With Boltzmann equation in the hybrid HSE06, with Te's mass set to 183.8, we obtain for Ba2CuTeO6 in Cmc21 (temperature: 300, mass of: Te, mass: 183.8) a mean width of the phonons, as a share of their frequency, at 300 K by the Boltzmann equation in HSE06, with one element's mass changed of 2.93 %, a share of the lattice thermal conductivity that is tunnelling between modes at 300 K by the Boltzmann equation in HSE06, with one element's mass changed of 15.07 %, a share of the heat-carrying phonons' scattering that is by four-phonon collisions at 300 K by the Boltzmann equation in HSE06, with one element's mass changed of 9.8 % and a free path beyond which half of the heat is carried at 300 K by the Boltzmann equation in HSE06, with one element's mass changed of 16.8 nm.
With Boltzmann equation in the hybrid HSE06, with Cr's mass set to 27, we obtain for CrFeO$_{3}$ in #161 (temperature: 300, mass of: Cr, mass: 27.0) a mean width of the phonons, as a share of their frequency, at 300 K by the Boltzmann equation in HSE06, with one element's mass changed of 1.01 %, a share of the lattice thermal conductivity that is tunnelling between modes at 300 K by the Boltzmann equation in HSE06, with one element's mass changed of 1.90 %, a share of the heat-carrying phonons' scattering that is by four-phonon collisions at 300 K by the Boltzmann equation in HSE06, with one element's mass changed of 3.4 % and a free path beyond which half of the heat is carried at 300 K by the Boltzmann equation in HSE06, with one element's mass changed of 88.0 nm.
Calculations on Pt$_{2}$CuCaO$_{6}$ in #65 (temperature: 300, mass of: Ca, mass: 209.0) with Boltzmann equation in the hybrid HSE06, with Ca's mass set to 209 yield a mean width of the phonons, as a share of their frequency, at 300 K by the Boltzmann equation in HSE06, with one element's mass changed of 0.57 %, a share of the lattice thermal conductivity that is tunnelling between modes at 300 K by the Boltzmann equation in HSE06, with one element's mass changed of 0.49 %, a share of the heat-carrying phonons' scattering that is by four-phonon collisions at 300 K by the Boltzmann equation in HSE06, with one element's mass changed of 5.5 % and a free path beyond which half of the heat is carried at 300 K by the Boltzmann equation in HSE06, with one element's mass changed of 130.1 nm.
Calculations on Cd$_{2}$PCl in #122 (temperature: 300, mass of: Cl, mass: 9.0) with Boltzmann equation in the hybrid HSE06, with Cl's mass set to 9 yield a mean width of the phonons, as a share of their frequency, at 300 K by the Boltzmann equation in HSE06, with one element's mass changed of 22.28 %.
Calculations on WMn$_{2}$ZnN$_{4}$ in #82 (temperature: 300, mass of: W, mass: 140.0) with Boltzmann equation in the hybrid HSE06, with W's mass set to 140 yield a mean width of the phonons, as a share of their frequency, at 300 K by the Boltzmann equation in HSE06, with one element's mass changed of 0.98 %, a share of the lattice thermal conductivity that is tunnelling between modes at 300 K by the Boltzmann equation in HSE06, with one element's mass changed of 0.37 %, a share of the heat-carrying phonons' scattering that is by four-phonon collisions at 300 K by the Boltzmann equation in HSE06, with one element's mass changed of 7.3 % and a free path beyond which half of the heat is carried at 300 K by the Boltzmann equation in HSE06, with one element's mass changed of 152.3 nm.